hydroxylated monoclinic HfO2(-111), with 2.3 terminal OH and 2.3 bridging OH per nm², surface O atom (bonded to 3 Hf, and to Ti of the adsorbate; 1.1 Å below the adsorbate-free surface's top heavy atom) beside the adsorbed product of the step O-H* + O-Ti(OiPr)3* → (O)2Ti(OiPr)2* + iPrOH (earlier: Ti(OiPr)4 binds at O-H and loses OiPr as iPrOH), coverage 0.76 per nm²
functional: r²SCAN ΔSCF on r²SCAN+rVV10 geometries
remark: its lab check passed, but had no case like this; the product may have lower forms
BE(O 1s) relative to E_vac of the surface prior to adsorption (single-line experimental calibration): 535.18 eV
ΔEB(O 1s) relative to the substrate line: -0.02 eV
initial-state contribution to the O 1s core-level shift relative to the substrate peak: 0.05 eV
final-state component of the O 1s CLS (referenced to the substrate line): -0.07 eV